Simulation summary

| Formula | System | Theory | Remark | Adsorbate binding energy E$_b$ (more negative = stronger binding) [eV] |
|---|---|---|---|---|
| MeOH adsorbed on Si(100)-(2×1), with one H on each dimer atom | molecularly adsorbed at 0.85 per nm² | rev-vdW-DF2//r2SCAN+rVV10 | not checked against measurements | -0.27 |